tetragonal TaTiN2 [I4_1/amd], F bound to the Ta vacancy, F next to 6 N and 2 Ta and 1 Ti, one Ti atom moved from its own site to a site of Ta, including the vacancy's formation, F taken from HF with release of H2, removed Ta referred to the pure element by RPBE on rescaled r2SCAN geometries (remark: not checked against measurements; the real crystal is probably full of vacancies, unlike this ideal one) => solution energy (without zero-point energy) 2.63 eV, solution energy (with zero-point energy from r2SCAN) 2.59 eV
aqueous cleavage of the Si-O bond of SiF3-OAl(OH)3⁻ (a cluster model of a silicate of Al) by acid hydrolysis with H3O⁺, 3 further explicit waters, etchant at 1 mol/L, associative path by PBE0-D3(BJ)/SMD//B3LYP-D4 (remark: this method missed its lab check; includes the metal's uptake of water; the metal may hold too few waters; forms with a further bridge, which can be much lower, were left out) => Gibbs energy of the reactant complex relative to the separated reactants (25 °C) -23.0 kJ/mol, Gibbs energy of the first transition state relative to the separated reactants (Si-O forms and H transfer, 25 °C) 13.6 kJ/mol, Gibbs energy of the first intermediate relative to the separated reactants (adduct, 25 °C) -3.0 kJ/mol, Gibbs energy of the second transition state relative to the separated reactants (H transfer, 25 °C) 12.8 kJ/mol, Gibbs energy of the second intermediate relative to the separated reactants (adduct, 25 °C) 1.5 kJ/mol, Gibbs energy of the third transition state relative to the separated reactants (Si-O breaks, 25 °C) 23.7 kJ/mol
clean monoclinic HfO2(-111) slab, F atom (bonded to Hf of the surface) of reacted SiMe3F (split into C3H9Si (on O) and F (on Hf)), coverage 0.76 per nm² by HSE06 ΔSCF on r2SCAN+rVV10 geometries (remark: its lab check passed, but had no case like this; other products may be lower) => core-level F 1s binding energy (from the vacuum level of the adsorbate-free surface, calibrated to one measured line) 689.08 eV
alpha-GaN, Cd–vacancy defect pair (Cd(Ga)–V(N)), charge +2, atom: Ga with 3 N at 1.87 to 1.88 Å, 2.3 Å from the defect by r2SCAN ΔSCF (remark: such values missed their lab check, which had only other elements) => core-level Ga 2p binding-energy shift (relative to the perfect crystal) 1.62 eV, initial-state part of the Ga 2p shift (relative to the perfect crystal) 1.79 eV, final-state (screening) part of the Ga 2p shift (relative to the perfect crystal) -0.17 eV
bixbyite In2O3 [Ia-3], N on O's site next to Zn on In's site, charge -1, spin 1/2, on the In site with 6 O at a mean 2.19 Å, about C1 symmetry, nucleus: O with 3 In at 2.13 to 2.22 Å and 1 Zn at 2.20 Å, 2.92 Å from the atom with the most spin by PBEsol on HSE06 geometries => isotropic ¹⁷O hyperfine coupling a -5.92 MHz, axial ¹⁷O hyperfine coupling b (A∥ = a + 2b) -5.29 MHz, quadrupole coupling eQVzz/h of ¹⁷O 1.61 MHz, net spin on the atom (in its Voronoi cell) 0.030 electrons
interstitial H in amorphous In-Ga-Zn oxide (In:Ga:Zn = 1:1:2), 162-atom sample no. 4 by HSE06 (relaxed in HSE06) + transition-state theory with r2SCAN prefactors (remark: a learned potential made the glass; the activation energy is too high, to judge by measurements) => log10 of the diffusivity's Arrhenius prefactor in cm²/s (charge +1, 100 to 400 °C) -1.6
amorphous In-Ga-Zn oxide (In:Ga:Zn = 1:3:2), Zn atom (bonded to 4 O at 1.93 to 2.01 Å), defect-free, quenched sample 6 by HSE06 on r2SCAN geometries (remark: such values missed their lab check; a learned potential made the glass) => quadrupole coupling C_Q of ⁶⁷Zn 13.4 MHz
clean Pt(111), ordered monolayer of the alcohol C4H10O (R-OH → RO* + ½ H2, R = butyl), 4.28 molecules per nm², 2 per cell by r2SCAN+rVV10 on rev-vdW-DF2 geometries (remark: this kind of calculation missed its lab check; such changes were mostly too negative) => change in work function on coating -0.97 eV
Si0.5Ge0.5(100), with OH on each dimer's Si and H on its Ge, on alternate sides of the row, those unreacted Ge-H bonds that were held in place (3 per cell) around the step O-H* + HfCl4 → O-HfCl3* + HCl, 1.2 nm² cell by finite-field PBEsol (remark: not checked against measurements; one random arrangement of the alloy; the product may have lower forms; each bond is taken as a local mode) => summed infrared intensity of their stretches (after the step, field normal to the surface) 62 km/mol
amorphous In-Ga-Zn oxide (In:Ga:Zn = 2:1:3), O atom (of a hydroxyl; neighbours Zn at 2.01 Å (which has 4 O), Zn at 2.05 Å (4 O), In at 2.42 Å (5 O); H at 0.997 Å; 1.0 Å from the defect) at an O vacancy holding two H (charge +2; as one H on metal and a hydroxyl; the missing O was bonded to 2 In and 2 Zn; nearest metals In at 2.1 Å, In at 2.2 Å, Zn at 2.6 Å, Zn at 3.1 Å and Zn at 3.2 Å) by r2SCAN ΔSCF (remark: a learned potential made the glass; without the cell's charged background, about 0.2 eV higher per unit of positive charge) => core-level O 1s binding-energy shift (relative to its element's mean in the defect-free film) 1.67 eV
trigonal Ta2C [P-3m1], substitutional Zn impurity at the Ta site by r²SCAN => magnetic moment of Zn 0 μB, relaxation volume -1.1 Å³, shortest Zn-C distance 2.42 Å, shortest Zn-Ta distance 2.84 Å
tetragonal AlInP2 [P-4m2], substitutional W impurity at the In site by r²SCAN (remark: this charge state isn't settled) => Bader charge of the W atom (defect charge 0) 1.04 e, Bader charge of the W atom (defect charge -1) 0.89 e